Computed values

r²SCAN+rVV10 gives an I atom (bonded to Zr, and to 3 Cu of the surface; one of 2 alike) of intact adsorbed ZrI4 on bare Cu(111) (coverage 1.14 per nm²) a d_I-Zr of 2.93 angstrom, a shortest adsorbate–surface I–Cu distance of 2.87 angstrom, a longest adsorbate–surface I–Cu bond of 2.93 angstrom and a height above the topmost non-hydrogen atom of the adsorbate-free surface of 2.5 angstrom.